Computed values

[transition-state theory on ωB97M-V//r2SCAN+rVV10] Si(110):H with one H bonded to each outermost Si, reaction Si-H* + HfCl4 → Si-HfCl3* + HCl (ligand exchange on a hydrogen-ended surface), 1.25 nm² cell (remark: not checked against measurements): log10 of the rate of crossing the barrier in s⁻¹ (from the gas at 1 Torr, per free site, 100 °C) = -22.6, log10 of the rate of crossing the barrier in s⁻¹ (from the gas at 1 Torr, per free site, 200 °C) = -17.4, log10 of the rate of crossing the barrier in s⁻¹ (from the gas at 1 Torr, per free site, 300 °C) = -14.0, log10 of the rate of crossing the barrier in s⁻¹ (from the gas at 1 Torr, per free site, 400 °C) = -11.6, log10 of the rate constant of crossing the barrier in s⁻¹ (from the adsorbed state, 100 °C) = -16.5, log10 of the rate constant of crossing the barrier in s⁻¹ (from the adsorbed state, 200 °C) = -10.2